Simulation summary

Sc4Sb2PS (P2/m, no. 10), neutral Sc-on-Sb antisite defect (site 1 of 2), periodic cell with 32 atoms; OFR2; near-Fermi-level density of states (DOS, window half-width ≈ 0.4 eV) 0.548 states/eV per atom
La3IrIn3Sn2 (P-62m, no. 189); HSE06; single-crystal elastic constant C33 135.2 GPa; single-crystal elastic constant C44 63.76 GPa; Poisson's ratio (Voigt–Reuss–Hill average) 0.222
Fe3Pt4Ni2 (C2/m, no. 12); r²SCAN; lattice parameter a 8.295 Å; b lattice parameter 3.831 Å; c lattice constant 7.952 Å; density 14.67 g/cm3; mean nearest-neighbour distance 2.586 Å; conventional-cell β 107.3 degrees
ZnNbF6 (R-3, no. 148), (11-20)-oriented surface, film thickness 10.5 Å; LDA (remark: doubtful: it includes the strain energy of another functional's geometry); γ_surf 0.71 J m-2
chalcopyrite ZnSnSb2, Sn-site vanadium, x_V = 25%; LDA (remark: doubtful: the moment doesn't fit the electron count, so bands are partly filled on this k-mesh); M_tot per cell 1.349 μ_B; max. atomic spin moment ms 1.517 μ_B
YWO4 (Cmmm, no. 65); PBEsol; computed energy gap 0.00 eV
BaIr4Ge6 (I-42m), (001) surface, 4.5 Å film; r²SCAN+rVV10+SOC; near-Fermi-level density of states (DOS, window half-width ≈ 0.2 eV) 0.515 states/eV per atom
TiBi4 (C2/c), (001) surface, 6.8 Å film; HISS; valence band maximum below the vacuum level 4.59 eV